DFT results

When Sc3BSb (#221) is calculated with anisotropic Eliashberg theory in PBEsol, the superconducting critical temperature Tc (anisotropic Migdal–Eliashberg) is 0.0 K.
When PtBa5Na3 (#107) is calculated with anisotropic Eliashberg theory in PBEsol, the superconducting critical temperature Tc (anisotropic Migdal–Eliashberg) is 0.0 K.
We ran anisotropic Eliashberg theory in PBEsol on Ta3GaB4 (P-6m2) and found that its superconducting critical temperature Tc (anisotropic Migdal–Eliashberg) is 0.5 K.
When PdLi2Si (#216) is calculated with anisotropic Eliashberg theory in PBEsol, the superconducting critical temperature Tc (anisotropic Migdal–Eliashberg) is 0.6 K.
We ran anisotropic Eliashberg theory in PBEsol on La2N (R-3m) and found that its superconducting critical temperature Tc (anisotropic Migdal–Eliashberg) is 2.0 K.
When AlLiSi (#129) is calculated with anisotropic Eliashberg theory in PBEsol, the superconducting critical temperature Tc (anisotropic Migdal–Eliashberg) is 0.2 K.
When NiAs-type TiS is calculated with anisotropic Eliashberg theory in PBEsol, the superconducting critical temperature Tc (anisotropic Migdal–Eliashberg) is 0.9 K.
As measured, Al2Cu (I4/mcm) has a superconducting temperature of 1 K. We ran anisotropic Eliashberg theory in PBEsol on fluorite-type Al2Cu and found that its superconducting critical temperature Tc (anisotropic Migdal–Eliashberg) is 0.0 K.
We ran anisotropic Eliashberg theory in PBEsol on Au4Ca2Ba (#71) and found that its superconducting critical temperature Tc (anisotropic Migdal–Eliashberg) is 0.0 K.
We ran anisotropic Eliashberg theory in PBEsol on Y3ScZn4 (Im-3m) and found that its superconducting critical temperature Tc (anisotropic Migdal–Eliashberg) is 4.0 K.
When BeScSi (#129) is calculated with anisotropic Eliashberg theory in PBEsol, the superconducting critical temperature Tc (anisotropic Migdal–Eliashberg) is 0.8 K.
When Ac2Hg2InGa5 (P-4m2) is calculated with anisotropic Eliashberg theory in PBEsol, the superconducting critical temperature Tc (anisotropic Migdal–Eliashberg) is 0.0 K.
We ran anisotropic Eliashberg theory in PBEsol on Zr2Li2P3 (#166) and found that its superconducting critical temperature Tc (anisotropic Migdal–Eliashberg) is 0.3 K.
When Nb2ScAs (#63) is calculated with anisotropic Eliashberg theory in PBEsol, the superconducting critical temperature Tc (anisotropic Migdal–Eliashberg) is 0.0 K.
When Ru2CaAs2 (#139) is calculated with anisotropic Eliashberg theory in PBEsol, the superconducting critical temperature Tc (anisotropic Migdal–Eliashberg) is 0.0 K.
When LaGeSi (#119) is calculated with anisotropic Eliashberg theory in PBEsol, the superconducting critical temperature Tc (anisotropic Migdal–Eliashberg) is 4.4 K.
We ran anisotropic Eliashberg theory in PBEsol on Pt2SrNaH6 (#123) and found that its superconducting critical temperature Tc (anisotropic Migdal–Eliashberg) is 1.1 K.
When SnCuTi (#186) is calculated with anisotropic Eliashberg theory in PBEsol, the superconducting critical temperature Tc (anisotropic Migdal–Eliashberg) is 0.0 K.
When ThY (#123) is calculated with anisotropic Eliashberg theory in PBEsol, the superconducting critical temperature Tc (anisotropic Migdal–Eliashberg) is 2.9 K.
When Bi2Nb3 (#139) is calculated with anisotropic Eliashberg theory in PBEsol, the superconducting critical temperature Tc (anisotropic Migdal–Eliashberg) is 1.1 K.
When CaPdCd2 (Cmcm) is calculated with anisotropic Eliashberg theory in PBEsol, the superconducting critical temperature Tc (anisotropic Migdal–Eliashberg) is 0.0 K.
We ran anisotropic Eliashberg theory in PBEsol on GaTc3Th2 (#63) and found that its superconducting critical temperature Tc (anisotropic Migdal–Eliashberg) is 6.7 K.
We ran anisotropic Eliashberg theory in PBEsol on La6InAl (P4/mmm) and found that its superconducting critical temperature Tc (anisotropic Migdal–Eliashberg) is 10.8 K.
When Au2Pd (#139) is calculated with anisotropic Eliashberg theory in PBEsol, the superconducting critical temperature Tc (anisotropic Migdal–Eliashberg) is 0.0 K.